compound, space group, method, total magnetic moment per atom [Bohr magnetons per atom]
PtGe2S, "P21/c, #14", r2SCAN, 0.00